{"formula": "a-C:H with 36 at.% H (modeled as C96H54)", "case": "one CO2 molecule", "xc": "transition-state theory on PBE0-D3(BJ) on r2SCAN+rVV10 geometries", "remark": "not checked against measurements; the glass is a bond-switching model; for the intact gas, which may also react with the glass; uncertain by an order of magnitude or more; a real film may be far more permeable", "log10 P (P in mol m⁻¹ s⁻¹ Pa⁻¹, dilute gas, 200 °C, median of 5 cells)": -37.0, "log10 P (P in mol m⁻¹ s⁻¹ Pa⁻¹, dilute gas, 400 °C, median of 5 cells)": -30.8}
{"formula": "GeSi3", "sg": "P-4m2", "case": "B on Si's site, an ordered alloy, on the 1c site with 4 Si neighbours at a mean 2.36 Å", "xc": "HSE06", "nearest-neighbor B-Si distance (charge state -1) [Å]": 2.08, "off-center distance of the B dopant, charge state -1 [Å]": 0.00}
{"formula": "InGaZnO4 (amorphous)", "case": "reaction Ga-O + HF → Ga-F + H-O of one molecule with one Ga-O bond, at one 1.84 Å bond picked as typical, with the attacked Ga bonded to 4 O, and the leaving O to 2 Ga and 2 In at angles of 104°, 121° and 135° to the bond", "xc": "PBE0-D3(BJ) on r2SCAN+rVV10 geometries", "remark": "a learned potential made the glass; the molecule falls apart with no barrier; the attacked bond doesn't fully break", "computed product-state energy gap of the cell at the Gamma point [eV]": 3.44}
{"formula": "ferroelectric Pca2_1 HfO2(001) film sandwiched between Zr-terminated ZrN(111) electrodes under short-circuit conditions", "case": "8 cation planes thick, rock-salt ZrN strained to fit the film, abrupt single-domain model, polarization counted from cubic fluorite", "xc": "PBEsol on r2SCAN+rVV10 geometries", "remark": "the same calculation in r2SCAN+rVV10 missed its lab check; the electrode is strained by up to 6.9%; includes any change in the interface's bonding", "change in electron Schottky barrier height on polarization reversal (P away from minus toward the electrode) [eV]": 0.43}
{"formula": "the gas-phase dissociative ionization e⁻ + MgEt(OH) → Mg(OH) + C2H5⁺ + 2 e⁻", "xc": "ωB97M-V//ωB97X-D3(BJ)", "remark": "not checked against measurements", "minimum energy thermochemically required for the reaction at 0 K [eV]": 10.50}
{"formula": "fluorite CaF2", "case": "phosphorus-on-fluorine substitution (PF), in the growth that favours it most, with chemical potentials relative to the elements of -0.14 eV for P and -5.08 eV for F", "xc": "r2SCAN with HSE06 band edges", "remark": "not checked against measurements", "formation energy (charge +2, Fermi level at VBM) [eV]": -3.77, "formation energy (charge +1, Fermi level at VBM) [eV]": 0.55, "formation energy (charge 0, Fermi level at VBM) [eV]": 5.83, "formation energy (charge -1, Fermi level at VBM) [eV]": 11.66, "formation energy (charge -2, Fermi level at VBM) [eV]": 18.84, "formation energy ΔEf with the Fermi level at the center of the bandgap [eV]": 5.27}
{"formula": "monoclinic HfO2", "sg": "P21/c", "case": "Zr on Hf's site", "xc": "DD-RSH-CAM", "remark": "less sure for a partly filled d or f shell; a charge may not be stable", "(-1/-2) defect level above the top of the valence band [eV]": 6.60, "(-1/-2) defect level below the bottom of the conduction band [eV]": 0.18}
{"formula": "AlRu", "sg": "Pm-3m, no. 221", "case": "Ge in solid solution, rich limits set by the pure elements or spontaneous vacancies, ignoring other compounds", "xc": "PBEsol on r2SCAN geometries", "remark": "the same calculation in r2SCAN missed its lab check; this route is in doubt", "equilibrium activation energy Q for diffusion via Ru vacancies in the Ru-rich limit, measured from its lowest-energy site [eV]": 5.35, "equilibrium activation energy for diffusion by the Al vacancy mechanism, relative to its most stable site (Ru-rich limit) [eV]": 5.65, "equilibrium activation energy for diffusion by the Ru vacancy mechanism, relative to its most stable site (Al-rich limit) [eV]": 2.30, "equilibrium activation energy Q for diffusion via Al vacancies in the Al-rich limit, measured from its lowest-energy site [eV]": 7.61}
{"formula": "LaF3(0001)", "case": "ligand transfer F* + SiCl4 → Cl* + SiFCl3, which hands Cl to a top La atom (originally bonded to 9 F), 1.33 nm² cell", "xc": "r2SCAN+rVV10", "remark": "not checked against measurements; other bonds change too", "adsorption energy of the unreacted molecule (negative = exothermic) [eV]": -0.63, "overall reaction energy, separated reactants to separated products [eV]": -0.70, "reaction energy before product desorption, relative to the separated reactants [eV]": -1.35, "energy of the desorbed gaseous product relative to its adsorbed state [eV]": 0.65}
{"formula": "third transition state in the aqueous cleavage of the Ga-O bond of [Ga(OH)3-OSi(OH)3]⁻ (a cluster model of a silicate of Ga) by HF", "case": "3 further explicit waters, etchant at 1 mol/L, a path on which the metal first binds the new group; at this point: Ga-O breaks", "xc": "ωB97M-V/SMD//B3LYP-D4", "Ga-O WBO (bond to leaving group)": 0.12, "intrinsic atomic orbital (IAO) charge on the Ga center [e]": 1.37, "IAO partial charge of the leaving oxygen atom [e]": -0.89}
{"formula": "(100) LiF surface", "case": "reaction Li* + F* + 2 PMe3(g) → Li vacancy + LiF(PMe3)2(g) at a top Li atom (originally bonded to 5 F), 1.18 nm² cell", "xc": "RPBE//r2SCAN+rVV10", "remark": "not checked against measurements", "overall reaction energy per atom removed [eV]": 2.25}
{"formula": "gas-phase ion-pair formation e⁻ + HfCp(OH) → Hf(OH)⁺ + Cp⁻ + e⁻", "xc": "ωB97M-V//ωB97X-D3(BJ)", "remark": "not checked against measurements; spin-contaminated", "minimum energy thermochemically required for the reaction at 0 K [eV]": 8.95}